PBEsol on HSE06 geometries predicts that aluminum on the hafnium site complexed with the hydrogen interstitial in baddeleyite-type HfO2 (charge +1, spin 1/2, about C1 symmetry, nucleus: Hf with 7 O at 2.03 to 2.20 Å, 2.2 Å from the atom with the most spin) (remark: a lower, rearranged state exists; the isotropic part lacks core polarization) has a ¹⁷⁷Hf isotropic hyperfine parameter a_iso of -12.6 MHz and a dipolar ¹⁷⁷Hf hyperfine coupling constant T (A∥ = a_iso + 2T) of -0.56 MHz. PBEsol on HSE06 geometries predicts that an oxygen divacancy in ordered Hf0.5Zr0.5O2 [Pc, #7] (polar orthorhombic phase, Hf and Zr in alternate (001) planes, charge +1, spin 1/2, on the O site with 1 Hf and 2 Zr at a mean 2.11 Å and the O site with 2 Hf and 2 Zr at a mean 2.19 Å, about C1 symmetry, nucleus: Hf with 7 O at 2.04 to 2.26 Å, 6.5 Å from the atom with the most spin) (remark: the isotropic part lacks core polarization) has a ¹⁷⁷Hf isotropic hyperfine parameter a_iso of 13.3 MHz and a dipolar ¹⁷⁷Hf hyperfine coupling constant T (A∥ = a_iso + 2T) of 0.39 MHz. r2SCAN on HSE06 geometries gives phosphorus on the silicon site in HfSiO4 [I4_1/amd, #141] (charge -2, spin 1/2, about C1 symmetry, nucleus: Hf with 8 O at 2.03 to 2.29 Å, 3.47 Å from the atom with the most spin) (remark: this charge is never the stable one; the isotropic part lacks core polarization) a ¹⁷⁷Hf isotropic hyperfine parameter a_iso of -5.66 MHz and a dipolar ¹⁷⁷Hf hyperfine coupling constant T (A∥ = a_iso + 2T) of -0.21 MHz.